DFT results

Within r²SCAN+D3(BJ)-ATM, the (010) surface of GeSiO4 (P2_1/c, No. 14) (4.4 Å thin film) is found to have an electron affinity of 5.10 eV. Within rev-vdW-DF2, the (010) surface of W2Ti (Cmmm, No. 65) (20.2 Å thin film) (remark: doubtful: it includes the strain energy of another functional's geometry) is found to have a surface energy of 2.98 J/m².